crystal; symmetry; case; method; remark; energy of formation [eV per atom]; lab value
PbSi2C2Sn; P3m1; -; PET-OMat-S (machine-learned potential); -; 0.08; -
cubic Ga3O4; Fd-3m; -; PBEsol; doubtful: it includes the strain energy of another functional's geometry; -1.72; -
hexagonal WNbS4; P-6m2; -; vdW-DF; doubtful: it includes the strain energy of another functional's geometry; -1.02; -
cubic perovskite PbKBr3; -; -; MACE-MPA-0 (machine-learned potential); -; -1.35; -
Ca2ErFe2Ga7; R-3m; -; PBE; -; -0.34; -
SrCaO2; R-3m; -; PBE; -; -2.97; -
Li2CuS2; I-4; -; PET-OMAD-S (machine-learned potential); -; -0.79; -
trigonal WIn8SSe6; P3m1; -; rVV10; -; -0.20; -
rhombohedral AuSbAsCl; R3m; -; PET-MAD-S 1.6 (machine-learned potential); -; -0.01; -
rhombohedral ZnCoSi2As2; R3m; -; PBE; doubtful: it includes the strain energy of another functional's geometry; 0.15; -
rhombohedral ordered ScIn0.5Ga0.5O3; R3; R3 order with 12% unlike pairs; PBE; -; -2.58; -
Mg2SnGeO6; R3; -; SevenNet-l3i5 (machine-learned potential); -; -2.06; -
tetragonal ordered CsCl0.5Br0.5; P4/mmm; -; PBEsol; -; -1.94; -
tetragonal Ge3C; P-4m2; -; PET-OMAD-S (machine-learned potential); -; 0.48; -
monoclinic In6Se7; P21/m; -; r²SCAN; doubtful: it includes the strain energy of another functional's geometry; -0.63; -
Pd4GeSi3; R3; -; PET-OMat-S (machine-learned potential); -; -0.37; -
rhombohedral MoTiCN; R3m; -; PBE; -; -0.75; -
orthorhombic GaCuO2; Cmc21; -; LDA; doubtful: it includes the strain energy of another functional's geometry; -1.24; -
Hf2ZrMoN4; P3m1; -; PBEsol; -; -1.23; -
tetragonal ordered PbGe0.5Sn0.5; P-4m2; -; r²SCAN; -; 0.19; -
Sr2HgGa2O6; R-3m; -; MACE-MPA-0 (machine-learned potential); -; -1.82; -
rhombohedral CoHgO2; R3m; -; PBEsol; not the ground state; -0.45; -
hexagonal MoSeTe; P-6m2; -; LDA; doubtful: it includes the strain energy of another functional's geometry; -0.43; -
hexagonal SnCuCo; P63/mmc; -; PBE; -; 0.17; -
hexagonal In2SbI; P-6m2; -; LDA; -; -0.13; -
t-HfO2; -; -; WC; -; -3.78; HfO2 (phase not stated): formation enthalpy -271.5 kcal/mol (298 K)
monoclinic ordered Si0.5Ge0.5; Cm; -; PET-OMat-S (machine-learned potential); -; 0.02; -
trigonal TaSiC2; P3m1; -; PBEsol; doubtful: it includes the strain energy of another functional's geometry; 0.08; -
rhombohedral ordered Ga0.2Al0.8P0.8As0.2; R3m; -; SCAN; doubtful: it includes the strain energy of another functional's geometry; -0.66; -
monoclinic W2GaCuO8; P2; -; PBE; -; -1.82; -
trigonal Cd3STe2; P3m1; -; PET-OMat-S (machine-learned potential); -; -0.48; -
orthorhombic ordered W0.75Mo0.25SeTe; Pmm2; -; PBE+D3(BJ); -; -0.34; -